{"formula": "MgZn2-type HoRe2", "xc": "r2SCAN meta-GGA", "Ho 5d PDOS per atom integrated over occupied states": 2.2, "normalized first moment of the occupied Ho 5d projected density of states about E_F [eV]": -2.38, "Re 5d PDOS per atom integrated over occupied states": 5.9, "normalized first moment of the occupied Re 5d projected density of states about E_F [eV]": -2.79}